Simulation summary

| compound | case | method | remark | result |
|---|---|---|---|---|
| amorphous InGaZnO4 cooled from the melt at 270 K/ps | O atom (bonded to 2 Ga and 1 Zn; 3.98 Å from the defect) at an O vacancy holding two H (charge +2; as one H on metal and a hydroxyl; the missing O was bonded to 2 In, 1 Ga and 1 Zn; nearest metals Ga at 1.7 Å, Zn at 2.2 Å, In at 2.3 Å, In at 2.3 Å and In at 3.7 Å) | DFT (r2SCAN) | not checked against measurements; a learned potential made the glass; without the cell's charged background, about 0.2 eV higher per unit of positive charge; with the core hole its sign may differ | initial-state O 1s core-level binding energy shift relative to the O average in the defect-free film 0.34 eV; O 1s binding energy shift in the initial-state approximation, relative to the same atom without the defect 0.14 eV |
| α-quartz silicon(IV) oxide | complex of As substituting for Si and B substituting for Si, charge 0, atom: O with 1 As at 1.64 Å and 1 B at 1.71 Å, 1.6 Å from the defect | DFT (r2SCAN) | - | ground-state Bader charge of O -1.17 e; change in O Bader charge relative to the perfect crystal 0.45 e |